Computed values

Crystal & Symmetry & System & Functional & Lowest optical phonon at the zone centre (negative if imaginary) [cm⁻¹] \\
\hline
HfZrS2Se2 & Pm & +2.4% uniaxial strain along [010], other dimensions held & PBE+D3(BJ) & 63.49 \\